Compound, System, Theory, Remark, log₁₀[k(25 °C)/s⁻¹] for reaction from the adsorbed complex, log₁₀[k(250 °C)/s⁻¹] for reaction from the adsorbed complex, log₁₀[k(600 °C)/s⁻¹] for reaction from the adsorbed complex
"bare α-quartz SiO2(0001), closed by siloxane bridges", "etch step (*O)3SiF + HF(g) + NH3(g) → (*O)2SiF2 + *OH + NH3(g) (HF breaking the Si-O back bond, with NH3 as the proton's relay; once the site has reacted with 1 HF), 1.44 nm² cell", transition-state theory on HSE06-D3(BJ)//r2SCAN+rVV10 with a ωB97M-V cluster correction, r2SCAN+rVV10 missed its lab check on barriers; the products lie above the transition state, 6.7, 8.5, 9.5